DFT results

bare Ru(0001), reaction Ru(dmpd)2 → C14H21Ru* + H* (by C-H scission; Ru(dmpd)2 = bis(2,4-dimethylpentadienyl)ruthenium) at a full inhibitor layer of butanethiol (bound by BuSH → C4H9S* + ½ H2; 5.7 per nm²), less one molecule per cell,, 1.57 nm² cell, gas at 10 Pa | transition-state theory on optB88-vdW//r2SCAN+rVV10 (remark: not checked against measurements; a product has no bond to the surface, and might desorb; an unconfirmed saddle; with estimated vibrations) | log10 of the net rate per site in s⁻¹ at 150 °C, ignoring competing reactions -25.5 | log10 of the net rate per site in s⁻¹ at 250 °C, ignoring competing reactions -21.2 | log10 of the net rate per site in s⁻¹ at 350 °C, ignoring competing reactions -18.2
a-Si3N4 with 4.3 NH2/nm² and 4.3 NH/nm², reaction [C2H2N3]* + MoO2Cl2 → Cl* + [C2H2N3]MoO2Cl at a full inhibitor layer of 1,2,4-triazole (bound by triazole + NH2* → C2H2N3* + NH3; 3.4 per nm²), less one molecule per cell,, A = 1.16 nm², P = 10 Pa | transition-state theory on r2SCAN+rVV10 (remark: not checked against measurements; its edge-sharing tetrahedra may be unusually reactive; one patch of a glass that a learned potential made; the slab has a lower form; with estimated vibrations) | log10 of the net rate per site in s⁻¹ at 250 °C, ignoring competing reactions -14.8 | log10 of the net rate per site in s⁻¹ at 400 °C, ignoring competing reactions -11.4 | log10 of the net rate per site in s⁻¹ at 550 °C, ignoring competing reactions -9.5
amorphous Al2O3 with 7.2 OH per nm², reaction HfCp2Cl2 → Hf(C5H5)2Cl* + Cl* (HfCp2Cl2 = dichlorobis(cyclopentadienyl)hafnium), 1.11 nm² cell, gas at 10 Pa | transition-state theory on rev-vdW-DF2//r2SCAN+rVV10 (remark: this method missed its lab check on sticking probabilities; one patch of a glass that a learned potential made; the product can fall back, so it assumes a further step that takes 1 s; the product isn't quite the equation's; the slab has a lower form) | log10 of the net rate per site in s⁻¹ at 150 °C, ignoring competing reactions -1.0 | log10 of the net rate per site in s⁻¹ at 250 °C, ignoring competing reactions -3.6 | log10 of the net rate per site in s⁻¹ at 350 °C, ignoring competing reactions -5.3 | log10 of the net rate per site in s⁻¹ at 450 °C, ignoring competing reactions -6.6
a-SiO2 (4.1 OH/nm²), reaction [C5H9O2]* + HfCl4 → Cl* + [C5H9O2]HfCl3 at a full inhibitor layer of pivalic acid (bound by tBuCOOH + OH* → C5H9O2* + H2O; 2.8 per nm²), less one molecule per cell,, A = 1.45 nm², P = 10 Pa | transition-state theory on ωB97M-V//r2SCAN+rVV10 (remark: not checked against measurements; one patch of a glass that a learned potential made; the slab has a lower form; with estimated vibrations) | log10 of the net rate per site in s⁻¹ at 150 °C, ignoring competing reactions -5.0 | log10 of the net rate per site in s⁻¹ at 250 °C, ignoring competing reactions -2.6 | log10 of the net rate per site in s⁻¹ at 350 °C, ignoring competing reactions -2.2
a-HfO2 (6.7 OH/nm²), reaction O-H* + HfCp(NMe2)3 → O-Hf(C5H5)(NMe2)2* + HNMe2 (HfCp(NMe2)3 = (cyclopentadienyl)tris(dimethylamido)hafnium) at a full inhibitor layer of (dimethylamino)trimethylsilane (bound by SiMe3(NMe2) + H* → SiC3H9* + C2H7N; 2.5 per nm²), A = 1.19 nm², P = 10 Pa | transition-state theory on ωB97M-V//r2SCAN+rVV10 (remark: not checked against measurements; a surface atom is drawn up, over an unknown barrier; an unconfirmed saddle; one patch of a glass that a learned potential made; other bonds change too; the separated products may be too high; with estimated vibrations) | log10 of the net rate per site in s⁻¹ at 150 °C, ignoring competing reactions -20.1 | log10 of the net rate per site in s⁻¹ at 250 °C, ignoring competing reactions -17.6 | log10 of the net rate per site in s⁻¹ at 350 °C, ignoring competing reactions -15.9
clean W(110) surface, reaction Ru(EtCp)2 → C14H17Ru* + H* (by C-H scission; Ru(EtCp)2 = bis(ethylcyclopentadienyl)ruthenium) at a full inhibitor layer of butanethiol (bound by BuSH → C4H9* + S* + ½ H2; 2.7 per nm²), less one molecule per cell,, A = 1.48 nm², P = 10 Pa | transition-state theory on r2SCAN+rVV10 (remark: not checked against measurements; a spectator ligand has slipped on or left its metal; assumes that the H is carried off; no path to this product was searched; with estimated vibrations) | log10 of the net rate per site in s⁻¹ at 150 °C, ignoring competing reactions 1.0 | log10 of the net rate per site in s⁻¹ at 250 °C, ignoring competing reactions 3.3 | log10 of the net rate per site in s⁻¹ at 350 °C, ignoring competing reactions 4.0
hydroxylated ZrO2(-111) in the monoclinic phase, with 4.5 bridging OH/nm², reaction Ru(tmm)(CO)3 → Ru(tmm)(CO)2* + CO (Ru(tmm)(CO)3 = tricarbonyl(trimethylenemethane)ruthenium) at a full inhibitor layer of butanal (bound by butanal + H* → C4H9O*; 3.0 per nm²), less one molecule per cell,, A = 1.33 nm², P = 10 Pa | transition-state theory on rev-vdW-DF2//r2SCAN+rVV10 (remark: not checked against measurements; with estimated vibrations) | log10 of the net rate per site in s⁻¹ at 150 °C, ignoring competing reactions -14.9 | log10 of the net rate per site in s⁻¹ at 250 °C, ignoring competing reactions -12.3 | log10 of the net rate per site in s⁻¹ at 350 °C, ignoring competing reactions -10.5
clean Mo(110) surface, reaction MoCl5 → MoCl4* + Cl* at a full inhibitor layer of ethanethiol (bound by EtSH → C2H5S* + ½ H2; 5.9 per nm²), less one molecule per cell,, A = 1.54 nm², P = 10 Pa | transition-state theory on r2SCAN+rVV10 (remark: not checked against measurements; an unconfirmed saddle; the inhibitors move aside, over an unknown barrier; the product can fall back, so it assumes a further step that takes 1 s; with estimated vibrations) | log10 of the net rate per site in s⁻¹ at 250 °C, ignoring competing reactions 1.4 | log10 of the net rate per site in s⁻¹ at 400 °C, ignoring competing reactions 1.1 | log10 of the net rate per site in s⁻¹ at 550 °C, ignoring competing reactions 0.9